Crystal; Symmetry; Theory; Result
Rb₂Pa₂O₅F₂; I4/mmm; r2SCAN meta-GGA; m_n* parallel to the (001) plane 9.9 mₑ
FeV2O4; C2/c; r2SCAN+U; "electron mass in a direction 3° away from the perpendicular to the b–c plane 7.4 mₑ; electron m* (∥ b) 20 mₑ; electron effective mass at 3° from the c axis 22 mₑ"
CoMn₅O₁₂; C2/m; r2SCAN+U+rVV10; "effective mass of electrons at an angle of 16° to the crystallographic a axis 1.9 mₑ; electron m* (∥ b) 2.3 mₑ; effective mass of electrons at an angle of 16° to the normal of the ab plane 4.6 mₑ"
HgZnSe₂; Pnma; r2SCAN+rVV10; "electron m* (∥ b) 0.11 mₑ; electron effective mass along [100] 0.19 mₑ; m_e* along c 0.25 mₑ"
BiHfZrO₆; Cmm2; r2SCAN meta-GGA; "electron effective mass along [100] 0.64 mₑ; electron m* (∥ b) 1.0 mₑ; m_e* along c 3.6 mₑ"
LuH₂Br; R3̄m; r2SCAN+rVV10; "m_n* parallel to the (001) plane 0.78 mₑ; m_e* along c 0.93 mₑ"
Tl₂OsBr₄Cl₂; C2/m; r2SCAN+rVV10; "m_e* (⊥ bc) 3.1 mₑ; electron m* (∥ b) 7.5 mₑ; m_e* along c 9.2 mₑ"
NaInP₂O₇; C2; r2SCAN meta-GGA; "electron effective mass m_e* at 2° to [101̄] 0.51 mₑ; electron effective mass perpendicular to that direction 0.47 mₑ"
RbAgMnSe₂; Cmme; r2SCAN+rVV10; "electron effective mass along [100] 0.56 mₑ; electron m* (∥ b) 0.58 mₑ; m_e* along c 0.63 mₑ"
BaPb(BO₃)₂; R3̄; r2SCAN meta-GGA; "m_n* parallel to the (001) plane 0.72 mₑ; m_e* along c 3.3 mₑ"
Cs₃Rb₂TlBr₆; C2/m; r2SCAN+rVV10; "electron m* (∥ b) 0.38 mₑ; m_e* along c 0.61 mₑ"
Fr₂(NO₂)(NO₃); Ima2; r2SCAN meta-GGA; "m_e* along c 3.1 mₑ; electron effective mass along [100] 8.0 mₑ; electron m* (∥ b) 15 mₑ"